{"compound": "α-cristobalite SiO2(101) with 4.9 single silanols per nm²", "system": "band of the Si-O stretch of OH bonded to Hf and Si (one mode per cell) at the reacting site after the step O-HfCl(OH)2* + H2O → O-Hf(OH)3* + HCl (earlier: HfCl4 binds at O-H and loses Cl as HCl, then H2O replaces the grafted group's Cl with OH, releasing HCl (twice)), 1.6 nm² cell", "method": "r2SCAN+rVV10", "remark": "such values missed their lab check in r2SCAN+rVV10; the product may have lower forms", "harmonic wavenumber [cm-1]": 851, "harmonic wavenumber with D in place of H [cm-1]": 859}